Computed values

CoGe2HfNb [C2/m, monoclinic], under biaxial strain of +2% in the (001) plane, other dimensions fixed by DFT-r2SCAN => density of states within about 0.2 eV of the Fermi level 0.504 states/eV per atom, mean in-plane stress, positive in tension 7.628 GPa
orthorhombic BaSi2 [Pnma, orthorhombic], under biaxial strain of +1.5% in the (010) plane, other dimensions fixed by PET-OMAD-S+D3(BJ) (machine-learned potential) => energy relative to the unstrained cell 2.943 meV/atom, mean in-plane stress, positive in tension 1.155 GPa
O3PbPt [Cmcm, orthorhombic] by DFT-r2SCAN (remark: doubtful: two programs disagree under PBEsol) => Poisson's ratio (Hill average) 0.319, longitudinal speed of sound in a polycrystal 4.106 km/s
AgBa2CoN2 [Pmmm, orthorhombic] by DFT-PBEsol => formation energy -0.34 eV/atom
Ba2LuO6Ru [P4/mmm, tetragonal] by DFT-PBEsol => magnetic moment 0.24 μB/atom
Ga2InN5Y2 [I4mm, tetragonal] by DFT-PBEsol => onset of strong absorption (10 per μm) 2.368 eV, reflectance at 589 nm 29.92 %, refractive index at 589 nm 3.378, extinction coefficient at 589 nm 0.335, refractive index at 193 nm 2.151, extinction coefficient at 193 nm 1.777
MgScNO [Pbcm], at 6 GPa by PET-MAD-S 1.6 (machine-learned potential) => volume 11.8 Å³/atom
AlPtV [P63/mmc, hexagonal], at the lattice parameters of MnPtAl by AM05+SOC => computed band gap 0.00 eV
CdF6Hf [P4/mmm, tetragonal], -0.75% (001) biaxial strain by DFT-r2SCAN => refractive index at 193 nm 1.619, extinction coefficient at 193 nm 0.150
Co6Cr8PdPt [P2/m, monoclinic] by DFT-r2SCAN => magnetic moment 1.64 μB/atom
Cl8F3HLa4 [Imm2, orthorhombic] by HSE12 => computed smallest direct gap 5.949 eV
Ru7Si2O12 [C2/c] by HISS => volume 10.4 Å³/atom
CoRh [P-3m1, trigonal] by DFT-r2SCAN => formation energy 0.04 eV/atom
AgCsPRb [P21/m, monoclinic] by DFT-r2SCAN => formation energy -0.41 eV/atom
Al3Mo2Nb4 [P-3m1, trigonal] by MS1 => density of states within about 0.2 eV of the Fermi level 0.776 states/eV per atom
Al3CoPt2 [P4/mmm, tetragonal] by PET-OMat-S (machine-learned potential) => lowest optical phonon at the zone centre (negative if imaginary) 49.63 cm⁻¹